With r2SCAN+rVV10, we obtain for Pb2ThS4 in I-42d a static permittivity of 97.6.
Calculations on Ca3Ir4Si4 in I-43m with DFT-r2SCAN yield a density of 8.14 g/cm³, an energy above competing phases of -11 meV/atom, a cohesive energy of 5.82 eV/atom and a states at Fermi level of 0.46 per eV per atom.